Computed values

Crystal & Symmetry & Case & Functional & Remark & Result \\
\hline
Mg-La-Al compound MgLa₃Al₂ & P4/mmm, no. 123 & - & r²SCAN & - & density of states N(E) averaged over approximately EF ± 0.2 eV 0.673 states/eV per atom \\
Au-Cu-Sn-Bi compound Au₂Cu₂Sn₃Bi & P3m1, no. 156 & - & HSE06 & - & density of states N(E) averaged over approximately EF ± 0.2 eV 0.351 states/eV per atom \\
Ta-W-Ru compound Ta₅W₄Ru & P4/mmm, no. 123 & - & r2SCAN+SOC & - & density of states N(E) averaged over approximately EF ± 0.2 eV 0.502 states/eV per atom \\
YRh2B2C & - & (100) film, about 8 Å thick, with Ir for the outermost Rh & r²SCAN & - & density of states N(E) averaged over approximately EF ± 0.2 eV 0.322 states/eV per atom \\
η-AuSn₄ & Ccce, no. 68 & (001) slab, 13.0 Å thick film & PBEsol & doubtful & density of states N(E) averaged over approximately EF ± 0.2 eV 0.477 states/eV per atom \\
TaW4Mo & P-3m1 & - & r2SCAN+D3(BJ)-ATM+SOC & - & density of states N(E) averaged over approximately EF ± 0.2 eV 0.345 states/eV per atom \\
Ta2NbCo9 & R-3m & (0001) surface, 6.2 Å film & PBEsol & - & density of states N(E) averaged over approximately EF ± 0.2 eV 1.044 states/eV per atom; spin polarization near the Fermi level -66.92 %; max. atomic spin moment ms 0.985 μ_B \\
Ba-Au-Cu compound Ba₃Au₄Cu₂ & C2/m, no. 12 & (001) slab, 8.7 Å thick film & PBEsol & doubtful & density of states N(E) averaged over approximately EF ± 0.2 eV 0.338 states/eV per atom \\
Rh2CoSe6 & - & (100) film, about 9 Å thick (on the ordered crystal's own axes), with Te for the outermost Se & HSE06 & doubtful: the average over energy may be far from the value at the Fermi level itself, and can even change the other way & density of states N(E) averaged over approximately EF ± 0.2 eV 0.580 states/eV per atom \\
iron boride (Fe₃B₄) & Immm, no. 71 & (010) slab, 7.4 Å thick film & r²SCAN & - & density of states N(E) averaged over approximately EF ± 0.2 eV 0.429 states/eV per atom; spin polarization near the Fermi level -32.03 %; max. atomic spin moment ms 1.818 μ_B \\
Zr2FeIn & P4/mmm & (110) surface, 8.9 Å film & HSE06 & - & density of states N(E) averaged over approximately EF ± 0.2 eV 0.387 states/eV per atom; spin polarization near the Fermi level 13.29 %; max. atomic spin moment ms 2.346 μ_B \\
Zr5Fe4Co & P4/mmm & (110) surface, 8.9 Å film & PBEsol & - & density of states N(E) averaged over approximately EF ± 0.2 eV 0.944 states/eV per atom; spin polarization near the Fermi level -31.02 %; max. atomic spin moment ms 1.048 μ_B \\
magnesium scandium nitride (Mg₂Sc₆N) & Fm-3m, no. 225 & (111) slab, 15.7 Å thick film & HISS & - & density of states N(E) averaged over approximately EF ± 0.2 eV 0.609 states/eV per atom \\
U-Hg compound UHg₂ & P6/mmm, no. 191 & (10-10) slab, 8.8 Å thick film & HSE06 & - & density of states N(E) averaged over approximately EF ± 0.2 eV 0.532 states/eV per atom; spin polarization near the Fermi level -1.52 %; max. atomic spin moment ms 2.784 μ_B \\
Au-Ag-In compound Au₂AgIn₂ & Pmmn, no. 59 & - & HSE06 & - & density of states N(E) averaged over approximately EF ± 0.2 eV 0.283 states/eV per atom \\
Mn5Fe2 & C2/c & (001) surface, 6.2 Å film & PBEsol & doubtful & density of states N(E) averaged over approximately EF ± 0.2 eV 1.302 states/eV per atom; spin polarization near the Fermi level 0.04 %; max. atomic spin moment ms 2.994 μ_B \\
Nb2Ni2GeSi & Pmc21 & (110) surface, 9.8 Å film & OFR2 & - & density of states N(E) averaged over approximately EF ± 0.2 eV 0.753 states/eV per atom \\
iridium gold silicide (Ir₂AuSi₂) & I4/mmm, no. 139 & (101) slab, 6.9 Å thick film & optB88-vdW & - & density of states N(E) averaged over approximately EF ± 0.2 eV 0.399 states/eV per atom \\
Ti-Co-Au compound Ti₃Co₂Au₃ & P-62m, no. 189 & (10-10) slab, 17.6 Å thick film & HSE06 & - & density of states N(E) averaged over approximately EF ± 0.2 eV 0.521 states/eV per atom \\
Au-Zn compound AuZn & P2₁3, no. 198 & (001) slab, 7.5 Å thick film & HSE06 & doubtful & density of states N(E) averaged over approximately EF ± 0.2 eV 0.241 states/eV per atom \\
barium zinc silicide (BaZn₂Si₂) & I4/mmm, no. 139 & (100) slab, 4.4 Å thick film & r2SCAN+SOC & - & density of states N(E) averaged over approximately EF ± 0.2 eV 0.345 states/eV per atom \\
Sr2NiGe & R3m & - & LDA & - & density of states N(E) averaged over approximately EF ± 0.2 eV 0.871 states/eV per atom; mean Fermi speed 2.426 10⁵ m/s \\
Sc-Pt-Zn compound ScPt₂Zn & P6₃/mmc, no. 194 & - & r2SCAN+SOC & - & density of states N(E) averaged over approximately EF ± 0.2 eV 0.404 states/eV per atom \\
W-Pt compound WPt₄ & I4/m, no. 87 & (110) slab, 4.4 Å thick film & PBEsol & - & density of states N(E) averaged over approximately EF ± 0.2 eV 1.097 states/eV per atom \\
scandium copper selenide (Sc₂CuSe) & Cmcm, no. 63 & (001) slab, 11.6 Å thick film & PBEsol & - & density of states N(E) averaged over approximately EF ± 0.2 eV 0.664 states/eV per atom \\
Ni3Cu2Ga & Cmmm & (100) surface, 5.5 Å film & r²SCAN & doubtful & density of states N(E) averaged over approximately EF ± 0.2 eV 0.883 states/eV per atom \\
Ag-Zn-Ga compound Ag₆ZnGa₅ & C2/m, no. 12 & (010) slab, 4.4 Å thick film & GAM & doubtful & density of states N(E) averaged over approximately EF ± 0.2 eV 0.580 states/eV per atom \\
lanthanum nickel aluminum germanide (LaNiAl₄Ge₂) & R-3m, no. 166 & (10-10) slab, 4.7 Å thick film & r²SCAN & - & density of states N(E) averaged over approximately EF ± 0.2 eV 0.475 states/eV per atom \\
iridium indium oxide (IrInO₄) & P2₁/c, no. 14 & (001) slab, 13.1 Å thick film & TASK & - & density of states N(E) averaged over approximately EF ± 0.2 eV 0.385 states/eV per atom \\
calcium iron cobalt carbide (CaFeCoC₂) & I-4m2, no. 119 & (100) slab, 8.5 Å thick film & LDA & - & density of states N(E) averaged over approximately EF ± 0.2 eV 0.474 states/eV per atom \\
Zr₄CSb₂As & - & slab model of the (11-20) surface, t ≈ 7 Å, outermost Sb atoms replaced with Bi & HSE06 & - & density of states N(E) averaged over approximately EF ± 0.2 eV 0.507 states/eV per atom \\
Ti-Ta-Co compound TiTaCo₂ & P4/mmm, no. 123 & - & MS0 & - & density of states N(E) averaged over approximately EF ± 0.2 eV 0.512 states/eV per atom; mean Fermi speed 3.395 10⁵ m/s \\